Calculated properties

When GdPd2Si2 (space group I4/mmm) (uniaxial strain ε = -1.5% along [001]) is calculated with DFT (PBEsol), the magnetic moment is 1.41 μB per atom.
When Sr2NiPdS4 (space group C2/m) is calculated with evGW@r²SCAN, the calculated band gap is 1.05 eV.
When Sc2GeTe (space group I-42d) is calculated with r2SCAN meta-GGA (remark: doubtful), the electron effective mass is 1.54 electron masses.
When PbSiGe2 (space group Pmm2) is calculated with r2SCAN meta-GGA, the density of states within about 0.2 eV of the Fermi level is 0.068 states/eV per atom.
We ran HSE06 hybrid DFT on TlYbS2 (space group P63/mmc) (in the unit cell of CsYbS2) and found that its mean distance to the nearest neighbour is 2.914 Å and its mean distance from the Tl site to its 6 nearest neighbours is 3.423 Å.
When Pb4GeTe5 (space group R-3m) is calculated with r2SCAN meta-GGA, the bulk modulus is 44 GPa.
We ran DFT (PBEsol) on LiCuAg2Cl4 (space group Amm2) and found that its density is 4.019 g/cm³ and its mean distance to the nearest neighbour is 2.371 Å.
We ran DFT (PBEsol) on ordered Si2.5Ge1.5C (space group Cm) and found that its density of states within about 0.2 eV of the Fermi level is 0.075 states/eV per atom.
We ran BEEF-vdW on Hf2TeSe6 (space group P-31m) and found that its hole mass (harmonic mean over directions) is 0.756 m_e.
We ran r2SCAN meta-GGA on Cd4Hg2SeSTe4 (space group C222) ((001) biaxial strain, ε = +0.5%) and found that its volume is 32.6 Å³ per atom.
We ran DFT-LDA on YLiO2 (space group P63/mmc) (remark: doubtful: it includes the strain energy of another functional's geometry) and found that its formation energy is -3.13 eV per atom.
We ran HSE06 hybrid DFT on ZrIn2Ga (space group I4/mmm) and found that its elastic Debye temperature is 346.1 K.